DFT results

| formula | space group | theory | remark | formation energy per atom [eV per atom] |
|---|---|---|---|---|
| Cs2LiOs2O6 | R-3, #148 | LDA | doubtful: it includes the strain energy of another functional's geometry | -1.5 |